| Compound | Symmetry | Functional | Result |
|---|---|---|---|
| NaMgMoF₆ | P3̄1c | r2SCAN+U | E_form -3.19 eV per atom |
| Ag4Au4In3 | Immm | DFT-r2SCAN | volume per atom 18.9 Å^3/atom |
| Ag₂PdSnF₈ | P1̄ | DFT-r2SCAN | splitting of the top two valence bands 0.30 eV |
| Ag3InGa8Se14 | Cm | r2SCAN+rVV10 | computed minimum vertical gap between the valence and conduction bands 2.06 eV |